crystal & space group & system & theory & remark & substitution energy [eV] \\
\hline
SnGe$_{5}$SeTe$_{5}$ & P1, triclinic & point defect Bi$_{Ge}$ (site 4 of 5), 1 in every 10 substituted & TM & doubtful: it includes the strain energy of another functional's geometry & 0.37 \\